Calculated properties

Q: What does r2SCAN+rVV10 shifted to the HSE06 gap give for Zn(NH3)2Se4 (P21, No. 4)?
A: The calculated E_onset − E_g is 0.11 eV, the E_onset (direct absorption, α = 10/μm) is 2.51 eV, the direct optical absorption coefficient α at λ = 589 nm is 3.6 per μm and the ideal PCE at 0.5 μm absorber thickness (direct transitions only) is 21.7 %.